DFT results

mBEEF run on ordered GaP0.75As0.25 [R3m], cadmium-for-gallium substitution (site 6 of 8), 1 in every 24 substituted (remark: doubtful: it includes the strain energy of another functional's geometry) finished: substitution energy E_sub = 1.6 eV